Compound; Space group; Method; Mean density of states in a window of roughly ±0.2 eV centred on EF [states/eV per atom]; Hill shear modulus [GPa]; Young's modulus (Voigt–Reuss–Hill average) [GPa]; Elastic stiffness coefficient c11 [GPa]; Elastic stiffness coefficient c12 [GPa]; Elastic stiffness coefficient c44 [GPa]
Ti3SnC; Pm-3m, No. 221; SG4; 1.128; 44.15; 121.4; 217.8; 133.6; 45.59